1. Gd3NbO7 in #62: r²SCAN mean on site force constant (Gd) 204 N/m, mean on site force constant (Nb) 484 N/m, mean on site force constant (O) 180 N/m
2. Ti5CuSb2 in I4/mcm: r²SCAN mean on site force constant (Ti) 123 N/m, mean on site force constant (Cu) 105 N/m, mean on site force constant (Sb) 175 N/m
3. ZnInGeAs3 in #8: r²SCAN+rVV10 mean on site force constant (Zn) 108 N/m, mean on site force constant (In) 139 N/m, mean on site force constant (Ge) 176 N/m, mean on site force constant (As) 163 N/m
4. Ba3Nb2VO9 in #164: r²SCAN+U mean on site force constant (Ba) 110 N/m, mean on site force constant (Nb) 452 N/m, mean on site force constant (V) 232 N/m, mean on site force constant (O) 173 N/m
5. Nd2(C3H2O6)3·6H2O in #155: r²SCAN+rVV10 mean on site force constant (Nd) 266 N/m, mean on site force constant (H) 245 N/m, mean on site force constant (C) 823 N/m, mean on site force constant (O) 482 N/m
6. Ag2PbO2 in C2/c: r²SCAN mean on site force constant (Ag) 123 N/m, mean on site force constant (Pb) 138 N/m, mean on site force constant (O) 151 N/m
7. AgSbTeO6 in #163: r²SCAN mean on site force constant (Ag) 40 N/m, mean on site force constant (Sb) 569 N/m, mean on site force constant (Te) 705 N/m, mean on site force constant (O) 234 N/m
8. stannite Cu2CdGeSe4 in I-42m: r²SCAN mean on site force constant (Cu) 61 N/m, mean on site force constant (Cd) 82 N/m, mean on site force constant (Ge) 185 N/m, mean on site force constant (Se) 131 N/m
9. Ti3Ni4Sb4 in #121: r²SCAN mean on site force constant (Ti) 166 N/m, mean on site force constant (Ni) 166 N/m, mean on site force constant (Sb) 185 N/m
10. Ca3SbN in Pm-3m: r²SCAN mean on site force constant (Ca) 90 N/m, mean on site force constant (Sb) 71 N/m, mean on site force constant (N) 121 N/m
11. CN in #58: r²SCAN mean on site force constant (C) 708 N/m, mean on site force constant (N) 669 N/m
12. TiMnRhGe in #216: r²SCAN mean on site force constant (Ti) 198 N/m, mean on site force constant (Mn) 190 N/m, mean on site force constant (Rh) 223 N/m, mean on site force constant (Ge) 169 N/m
13. RbNbOBr4 in #5: r²SCAN+rVV10 mean on site force constant (Rb) 33 N/m, mean on site force constant (Nb) 376 N/m, mean on site force constant (O) 243 N/m, mean on site force constant (Br) 73 N/m
14. Hf5BN4 in I4/m: r²SCAN mean on site force constant (Hf) 240 N/m, mean on site force constant (B) 281 N/m, mean on site force constant (N) 189 N/m
15. KAlTe2 in #140: r²SCAN+rVV10 mean on site force constant (K) 27 N/m, mean on site force constant (Al) 129 N/m, mean on site force constant (Te) 94 N/m
16. AgCrSnSe2S2 in #44: r²SCAN mean on site force constant (Ag) 59 N/m, mean on site force constant (Cr) 162 N/m, mean on site force constant (Sn) 150 N/m, mean on site force constant (Se) 134 N/m, mean on site force constant (S) 122 N/m
17. Mg14NiCoO16 in #47: r²SCAN+U mean on site force constant (Mg) 190 N/m, mean on site force constant (Ni) 212 N/m, mean on site force constant (Co) 204 N/m, mean on site force constant (O) 197 N/m
18. BaLa(BO3)2 in #15: r²SCAN mean on site force constant (Ba) 62 N/m, mean on site force constant (La) 112 N/m, mean on site force constant (B) 536 N/m, mean on site force constant (O) 257 N/m
19. Ba2Ru3O8 in C2/m: r²SCAN mean on site force constant (Ba) 106 N/m, mean on site force constant (Ru) 457 N/m, mean on site force constant (O) 182 N/m
20. C6H8CoO4 in C2/c: r²SCAN+rVV10 mean on site force constant (Co) 170 N/m, mean on site force constant (H) 226 N/m, mean on site force constant (C) 816 N/m, mean on site force constant (O) 415 N/m
21. Y3C4 in #128: r²SCAN mean on site force constant (Y) 165 N/m, mean on site force constant (C) 317 N/m
22. CrHf3Se8 in R-3m: r²SCAN+rVV10 mean on site force constant (Cr) 128 N/m, mean on site force constant (Hf) 157 N/m, mean on site force constant (Se) 117 N/m
23. Pb2NdAl3O8 in #224: r²SCAN mean on site force constant (Pb) 123 N/m, mean on site force constant (Nd) 181 N/m, mean on site force constant (Al) 480 N/m, mean on site force constant (O) 244 N/m
24. CuInF5 in #15: r²SCAN mean on site force constant (Cu) 243 N/m, mean on site force constant (In) 306 N/m, mean on site force constant (F) 124 N/m
25. Y3In3HfSe8 in R-3m: r²SCAN+rVV10 mean on site force constant (Y) 123 N/m, mean on site force constant (In) 23 N/m, mean on site force constant (Hf) 139 N/m, mean on site force constant (Se) 90 N/m
26. CaZr4(PO4)6 in R-3: r²SCAN mean on site force constant (Ca) 86 N/m, mean on site force constant (Zr) 407 N/m, mean on site force constant (P) 1019 N/m, mean on site force constant (O) 351 N/m
27. LiBeAs in #129: r²SCAN mean on site force constant (Li) 30 N/m, mean on site force constant (Be) 94 N/m, mean on site force constant (As) 140 N/m
28. CrH2C4PO4 in Cmce: r²SCAN+rVV10 mean on site force constant (Cr) 682 N/m, mean on site force constant (H) 140 N/m, mean on site force constant (C) 703 N/m, mean on site force constant (P) 409 N/m, mean on site force constant (O) 580 N/m
29. AgCoS2 in #166: r²SCAN mean on site force constant (Ag) 79 N/m, mean on site force constant (Co) 279 N/m, mean on site force constant (S) 198 N/m
30. La2HfSe5 in Pnma: r²SCAN mean on site force constant (La) 101 N/m, mean on site force constant (Hf) 155 N/m, mean on site force constant (Se) 102 N/m
31. double perovskite Sr2YRuO6: r²SCAN mean on site force constant (Sr) 98 N/m, mean on site force constant (Y) 260 N/m, mean on site force constant (Ru) 560 N/m, mean on site force constant (O) 173 N/m
32. BaSrSiS4 in #11: r²SCAN+rVV10 mean on site force constant (Ba) 63 N/m, mean on site force constant (Sr) 74 N/m, mean on site force constant (Si) 322 N/m, mean on site force constant (S) 131 N/m